Calculated properties

(10-14) MgHfN2 surface (R-3m, no. 166) by r2SCAN => surface energy 1.36 J/m2
(001) Be2Ge2SbAs3 surface (C2, no. 5) by r2SCAN => surface energy 0.90 J/m2
(111) TiMo2Au surface (P42/mmc, no. 131) by r2SCAN => surface energy 2.41 J/m2
(001) CeZr2N4 surface (Pnma, no. 62) by r2SCAN => surface energy 1.24 J/m2
(118) Sc2Sn3Bi surface (I41/amd, no. 141) by r2SCAN => surface energy 0.68 J/m2
(102) Ru2ZnSn surface (P4/mmm, no. 123) by r2SCAN+rVV10 => surface energy 1.87 J/m2
Mg3CdTe4 (P-4m2), (001) surface by r2SCAN => surface energy 0.37 J/m2
SrMnO3 (Pm-3m), (211) surface by r2SCAN (remark: may be polar) => surface energy 1.93 J/m2